Calculated properties

compound; symmetry; system; functional; remark; result
Mo₃Si (trimolybdenum silicide); Pm-3n; manganese diffusion by exchange with a vacancy, on Mo's site, paired with a vacancy of Mo; PBEsol on r²SCAN geometries; -; local magnetic moment on Mn in the transition state 0 μ_B
CuAl₂ (copper dialuminide); I4/mcm; substitutional-interstitial Mn-O pair (Mn on the Cu site), θ phase structure, 96-site supercell, 5.69 Å apart, sharing no host neighbours, O beside 4 Al; r²SCAN; the functionals find different magnetic states; "Mn magnetic moment 2.79 μ_B; O magnetic moment 0.00 μ_B"
W (tungsten); Im-3m; manganese as a solute on the (110) face, unreconstructed, with the step along [1-11], on the vicinal (5 4 -1) surface with terraces 11.6 Å wide, one Mn per 8.2 Å of step, with Mn in place of a top-layer W atom at the step's foot; RPBE on rescaled PBEsol geometries; -; Mn magnetic moment 2.2 μ_B
NbSi₂ (niobium disilicide); P6₂22; manganese diffusion by exchange with a vacancy, on Nb's site, paired with a vacancy of Nb; optB86b-vdW on r²SCAN geometries; -; magnetic moment of Mn in the lowest-energy state 0 μ_B
Ru (ruthenium); P6₃/mmc; manganese as a solute on the (0001) face, unreconstructed, with the B step (close-packed, with a triangular microfacet), on the vicinal (01-19) surface with terraces 10.5 Å wide on average, between A and B steps in turn, one Mn per 8.1 Å of step, with Mn as an adatom on the terrace, in an hcp hollow; RPBE on rescaled PBEsol geometries; -; Mn magnetic moment 3.8 μ_B
Rh (rhodium); Fm-3m; manganese as a solute on the (111) face, unreconstructed, with the B step (close-packed, with a triangular microfacet), on the vicinal (332) surface with terraces 12.3 Å wide, one Mn per 8.0 Å of step, with Mn in place of a top-layer Rh atom in the terrace's middle; LDA on rescaled PBEsol geometries; -; Mn magnetic moment 3.2 μ_B
Re (rhenium); P6₃/mmc; manganese diffusion by exchange with a vacancy, on Re's site, paired with a vacancy of Re; optB86b-vdW on r²SCAN geometries; -; local magnetic moment on Mn in the transition state 1.10 μ_B
Cu; Fm-3m; Mn-S pair (Mn on Cu's site and S on Cu's site), 108-site supercell, 4.43 Å apart, on lattice sites 4.37 Å apart, sharing 2 host neighbours; r²SCAN; -; "Mn magnetic moment 3.92 μ_B; S magnetic moment 0.00 μ_B"